NH2/NH-terminated β-Si3N4(0001) with 6.0 NH2 nm⁻² and 6.0 NH nm⁻², surface N atom (bonded to Si, and to W of the adsorbate; accepting an H bond from N; level with the adsorbate-free surface's top heavy atom) beside the adsorbed product of the step N-WCl4* + N2H4 → N-WCl3(NHNH2)* + HCl (earlier: WCl5 binds at N-H and loses Cl as HCl), coverage 0.67 per nm² by r²SCAN ΔSCF on r²SCAN+rVV10 geometries (remark: its lab check passed, but had no case like this; the product may have lower forms) → E_B(N 1s) (adsorbate-free surface E_vac = 0, calibrated to one experimental line) 400.46 eV, N 1s core-level shift with respect to the substrate line 0.04 eV, N 1s initial-state shift vs. the substrate line 0.51 eV, final-state term of ΔE_B(N 1s) relative to the substrate peak -0.47 eV
amorphous SiO2 after drying, with 1.4 free OH/nm² and exposed, strained Si centers, N atom (bonded to 2 C and Si, and to Si of the surface) of intact adsorbed SiH(NMe2)3, coverage 0.69 per nm² by r²SCAN ΔSCF on r²SCAN+rVV10 geometries (remark: its lab check passed, but had no case like this; one small patch, and a learned potential made the glass; the surface is metastable, as it has a lower form; at best metastable, as a reacted form is lower) → E_B(N 1s) (adsorbate-free surface E_vac = 0, calibrated to one experimental line) 406.21 eV
clean AlN(10-10), N atom (bonded to N and O) of intact adsorbed N2O, coverage 1.08 per nm² by PBEsol ΔSCF on r²SCAN+rVV10 geometries (remark: its lab check passed, but had no case like this; less sure, as electrons probably drifted into a level that the hole pulls down) → E_B(N 1s) (adsorbate-free surface E_vac = 0, calibrated to one experimental line) 405.55 eV, N 1s core-level shift with respect to the substrate line 4.20 eV
amorphous HfO2 with a surface OH density of 6.7 nm⁻², N atom (in C6H19AlN3; bonded to H, 2 C and Al; donating an H bond to O) of reacted Al(NMe2)3 (turned into C6H19AlN3 (with H from the slab, on Hf and O)), coverage 0.84 per nm² by r²SCAN ΔSCF on r²SCAN+rVV10 geometries (remark: its lab check passed, but had no case like this; one small patch, and a learned potential made the glass; other products may be lower) → E_B(N 1s) (adsorbate-free surface E_vac = 0, calibrated to one experimental line) 405.29 eV
uncovered, distorted (100) face of TaN in its cubic phase, N atom (bonded to 3 C, and to Ta of the surface) of intact adsorbed NMe3, coverage 0.65 per nm² by r²SCAN ΔSCF on r²SCAN+rVV10 geometries (remark: its lab check passed, but had no case like this; the thin slab distorts; the surface is metastable, as it has a lower form; the slab is probably too thin, so it may be 0.4 eV off; the hole is probably overscreened in this small cell) → BE(N 1s) relative to the Fermi edge with single-line experimental calibration 401.53 eV, N 1s core-level shift with respect to the substrate line 3.11 eV, final-state term of ΔE_B(N 1s) relative to the substrate peak 1.80 eV